DFT results

We ran HISS on C10H10Br2N2 [P-1] (at 4 GPa) and found that its calculated minimum vertical band gap is 2.109 eV.
We ran GW (G0W0 from r²SCAN) on monoclinic Mg4S2I3Br [Cm] and found that its calculated minimum vertical band gap is 4.311 eV.
We ran DFT-PBEsol on trigonal ordered Mg0.5Cd0.5Se [P3m1] and found that its calculated minimum vertical band gap is 1.295 eV.
When monoclinic PtSnSe3 [C2/m] (under +3.6% shear between [100] and [010]) is calculated with DFT-HSE06, the calculated minimum vertical band gap is 1.595 eV.